Calculated properties

We ran RPBE//r2SCAN+rVV10 on the reaction O(surface) + Cl2(g) → 2 Cl(surface) + 1/2 O2(g) on initially bare tetragonal SrTiO3(001), SrO-ended, after replacing 2.5 O per nm² by 2 Cl each (1.21 nm² cell) (remark: not checked against measurements; a rebuilt layer, which a real surface needn't reach) and found that its mean reaction energy (from zero up to this coverage) is -2.31 eV.
When Hdmap adsorbed on Al-terminated NiAl(100) (Hdmap: 1-dimethylamino-2-propanol) is calculated with rev-vdW-DF2 (remark: this method missed its lab check on binding energies), the harmonic free energy of adsorption at 10 Pa (200 °C) is -0.16 eV, the harmonic free energy of adsorption at 10 Pa (300 °C) is 0.13 eV and the harmonic free energy of adsorption at 10 Pa (400 °C) is 0.42 eV.
We ran r²SCAN on an O atom (bonded to 2 In and 2 Ga; to 3 In and 2 Ga without the defect; 3.27 Å from the defect) at an O vacancy holding two H (charge +2; as one H on metal and a hydroxyl; the missing O was bonded to 2 In and 2 Ga; nearest metals Ga at 1.8 Å, Ga at 1.9 Å, In at 2.7 Å, In at 3.2 Å and Ga at 3.5 Å) in amorphous In-Ga mixed oxide with a molar In-to-Ga ratio of 2:1 (remark: such values missed their lab check; a learned potential made the glass; includes a lasting rearrangement of the glass) and found that its quadrupole coupling C_Q of ¹⁷O is 3.11 MHz and its field-gradient asymmetry η is 0.51.
We ran r²SCAN on Na in an interstitial position (Na_i) in zinc oxide ZnO (net charge +1 e) and found that its distance from Na to O (the 3 nearest O) is 2.15 Å, its stretching force constant between Na and O (the 3 nearest O) is 4.1 eV/Å², its distance from Na to O (the 4th to 6th nearest O) is 2.33 Å, its stretching force constant between Na and O (the 4th to 6th nearest O) is 1.2 eV/Å², its distance from Na to Zn (the 3 nearest Zn) is 2.35 Å and its stretching force constant between Na and Zn (the 3 nearest Zn) is 4.9 eV/Å².
We ran r²SCAN on an O atom (bonded to 3 Ga; 3.51 Å from the defect) at an O vacancy (charge +2; the missing O was bonded to 3 Ga; nearest metals Ga at 1.7 Å, Ga at 2.1 Å, Ga at 2.2 Å, Ga at 2.5 Å and Ga at 3.3 Å) in amorphous In-Ga mixed oxide with a molar In-to-Ga ratio of 1:5 (remark: not checked against measurements; a learned potential made the glass; without the cell's charged background, about 0.2 eV higher per unit of positive charge; with the core hole its sign may differ) and found that its initial-state O 1s binding-energy shift (relative to its element's mean in the defect-free film) is -0.19 eV and its initial-state O 1s binding-energy shift (relative to the same atom without the defect) is -0.28 eV.
When the initial complex formed between RhCl3 and Cl2 in the gas phase before the oxidative-addition step that yields RhCl5 (spin multiplicity 1) is calculated with r2SCAN-D4//ωB97X-D3(BJ) (remark: not checked against measurements; a ground state's spin is unsure), the enthalpy at 298 K relative to the separated reactants is -48.7 kJ/mol.
We ran optB88-vdW on rev-vdW-DF2 geometries on an ordered monolayer of the amine C10H6F17N (R-NH2 → RNH2*, R = 1H,1H,2H,2H-perfluorodecyl) on bare CoSi2(111), ending in a Si-Co-Si trilayer (3.28 × 10¹⁴ molecules/cm², 2 per cell) (remark: this kind of calculation missed its lab check; such changes were mostly too negative; noisy by about 0.05 eV) and found that its change in work function on coating is -1.85 eV.
When one Kr atom in vitreous Zr2Al2O7 (energetically preferred site in one glass model, centered 1.96 Å from the nearest atom of the unperturbed network, closest approach Kr–O at 2.68 Å) is calculated with PBE0-D3(BJ) on r2SCAN+rVV10 geometries (remark: not checked against measurements; a learned potential made the glass; bonds of the glass change), the solution energy (from the free gas, negative if bound) is 1.76 eV.
We ran CCSD(T)//ωB97X-D3(BJ) on the gas-phase ligand exchange NbHF4 + SiH4 → NbH2F3 + SiH3F (remark: not checked against measurements) and found that its reaction enthalpy at 298 K is 48.0 kJ/mol.
When an O atom (bonded to 3 In; 3.30 Å from the defect) at interstitial H (charge -1; as H on metal; nearest metals Ga at 1.6 Å, Ga at 1.9 Å, Zn at 3.1 Å, In at 3.1 Å and Ga at 3.4 Å) in amorphous indium gallium zinc oxide with an atomic ratio of In:Ga:Zn = 2:1:2 is calculated with r²SCAN (remark: not checked against measurements; a learned potential made the glass; usually not the lowest form at this charge; includes a lasting rearrangement of the glass; without the cell's charged background, about 0.2 eV higher per unit of positive charge; with the core hole its sign may differ), the initial-state O 1s binding-energy shift (relative to its element's mean in the defect-free film) is -0.26 eV and the initial-state O 1s binding-energy shift (relative to the same atom without the defect) is 0.23 eV.
When the complex formed by Cu in an interstitial position and Al-site Zn (Cu_i–Zn_Al) in α-Al2O3 (R-3c, no. 167) (charge +1, spin 1/2, about C1 symmetry, nucleus: O with 3 Al at 1.85 to 2.03 Å, 1 Cu at 1.96 Å and 1 Zn at 2.13 Å, 1.96 Å from the atom with the most spin) is calculated with r2SCAN on HSE06 geometries (remark: in a test radical the isotropic part was over 25% off the all-electron value), the isotropic ¹⁷O hyperfine coupling a is -36.2 MHz and the axial ¹⁷O hyperfine coupling b (A∥ = a + 2b) is -16.4 MHz.
We ran RPBE//rev-vdW-DF2 on Ir(CH2CHCH)(CO)3* dissociation into Ir(CO)3* and CH2CHCH* on Ir(100) and found that its activation barrier from the adsorbed reactant is 0.12 eV.
When the SiH3Cl* → SiH3* + Cl* step on Ni/Si-terminated NiSi(111) carrying 1.3 preadsorbed N,N'-diisopropylacetamidinate (iPr-amd) ligands per nm² (1.54 nm² cell, iPr-amd: N,N'-diisopropylacetamidinate) is calculated with rev-vdW-DF2 (remark: this method missed its lab check on clean surfaces' barriers; an adsorbed state may be short-lived; only an estimate, as no saddle converged), the activation barrier from the adsorbed reactant is 0.20 eV.
We ran RPBE//r2SCAN+rVV10 on the reaction Pd(Me2amd)2* → Pd vacancy + Pd(Me2amd)2(g) (Me2amd = N,N'-dimethylacetamidinate) at a top Pd atom (originally bonded to 4 Cl) on (110) surface of α-PdCl2 (surface unit cell of 1.55 nm²) (remark: not checked against measurements) and found that its desorption energy of the etch product is 1.01 eV.
We ran r²SCAN on O in an interstitial position (O_i) in niobium carbide NbC (Fm-3m, no. 225) (alternative low-energy site, O kicks out a host C atom and occupies its site, coordinated by 6 Nb and 1 C, 0.36 Å from the nearest ideal C position, with host C displaced off-lattice) and found that its vibrational energy ħω of O in the fixed host (lowest of three modes) is 37 meV, its vibrational energy ħω of O in the fixed host (middle of three modes) is 40 meV and its vibrational energy ħω of O in the fixed host (highest of three modes) is 52 meV.
We ran TASK on V_C near the interface of SiO2 on the 4H polytype of SiC, (1-100) face (interface 1, 5.6 Å deep in SiC (4H polytype), site with Si coordination number 4) (remark: one site in one model; the same calculation in HSE06 missed its lab check) and found that its effective correlation energy U (charge -1) is -0.05 eV.
We ran rev-vdW-DF2 on the reaction Rh(cod)(Cp)* + O* → Rh(Cp)* + cyclo[CH(O)CH2CH2CHCHCH2CH2CH]* on Rh(211) precovered with 7.9 O per nm² (1.78 nm² cell, cod: 1,5-cyclooctadiene) (remark: this method missed its lab check on clean surfaces' barriers; the surface itself rearranges; the layer rearranges into a higher form than its reference, and a lower one may exist; an adsorbate's ring lies on the surface, and has nearly left its metal; the barrier may be too high, as the path starts above the reactants' lowest state; the barrier may be too low, as DFT didn't follow the whole path; DFT didn't follow the whole path) and found that its activation barrier from the separately adsorbed reactants is 1.54 eV.
We ran harmonic transition-state theory on optB88-vdW//rev-vdW-DF2 on the reaction Ru(C6H6)(chd)* → Ru(chd)* + C6H6* on Al-terminated RuAl(100) precovered with 22.3 Ru per nm² (1.61 nm² cell, chd: 1,3-cyclohexadiene) (remark: the same calculation in rev-vdW-DF2 missed its lab check on clean surfaces' barriers; the surface itself rearranges; an adsorbate's ring lies on the surface, and has nearly left its metal; it may split as it lands; the saddle has no imaginary mode on a rigid slab; the program warned about an electronic state; the search may have missed a lower arrangement of the layer; an earlier saddle may be higher; may be too fast, as any rise to the separated fragments isn't counted) and found that its log10 of the forward rate constant in s⁻¹ (200 °C) is 11.6, its log10 of the forward rate constant in s⁻¹ (300 °C) is 11.8 and its log10 of the forward rate constant in s⁻¹ (400 °C) is 11.9.
We ran r2SCAN+rVV10 on CoCp2 adsorbed on a free monolayer of WSe2 (undissociated, 0.66 molecules/nm²) (remark: the gap nearly closes, so it's sensitive to the cell and method) and found that its deformation energy of the surface is 0.00 eV, its deformation energy of the adsorbate is 0.01 eV, its interaction energy of the deformed adsorbate and surface is -0.51 eV and its nonlocal dispersion term of the adsorption energy is -0.38 eV.
We ran HSE06 on C substituting for O near the a-HfO2/a-InGaZnO4 interface (6.7 Å deep in a-InGaZnO4, measured from interface 1) (remark: one site in one model; a metastable level; a nearby site is lower; a lower state of another sort isn't counted; includes a wider rearrangement of the stack; this method missed its lab check) and found that its transition level above valence band of amorphous InGaZnO4 (+3/+2) is 1.12 eV.
When the removal of one surface atom as InF3(g) on initially unpassivated InP(110) with fluorine adsorbed to an areal density of 20.4 atoms/nm² (surface unit cell of 1.47 nm²) is calculated with HSE06//r2SCAN+rVV10 (remark: not checked against measurements; a rebuilt layer, which a real surface needn't reach; an upper bound), the removal energy (at the easiest site found, with any ligands taken from the surface) is 2.80 eV.
When the asymmetric 33.6° grain boundary (-2 -13 5)/(-3 -3 2) (Σ33) in L12 Zr3Al is calculated with r²SCAN (remark: not checked against measurements; a lower structure may exist; may depend on the cell's size), the grain boundary energy is 0.96 J/m².
We ran r2SCAN on HSE06 geometries on F on O's site next to Ga on Zr's site in monoclinic ZrO2 (P21/c) (charge +1, spin 1/2, on the O site with 3 Zr at a mean 2.09 Å, about C1 symmetry, nucleus: O with 3 Zr at 2.04 to 2.19 Å, 2.8 Å from the atom with the most spin) (remark: a lower, rearranged state exists; the sign means little, as η is near 1) and found that its quadrupole coupling eQVzz/h of ¹⁷O is 0.93 MHz.
We ran r²SCAN on interstitial B at the metastable form of the coincidence interface of Si-terminated NiSi2(111) with N-terminated TiN(111) (most stable interstitial site, one solute atom per 0.88 nm², matched at 7:12 surface cells, rotated by 10.9°, TiN strained by -2.8% and -2.8%) (remark: not checked against measurements; an idealized interface, with no sites tried inside the TiN; the clean interface may be only metastable) and found that its segregation energy from an interstitial site in bulk NiSi2 (negative if bound) is -3.64 eV.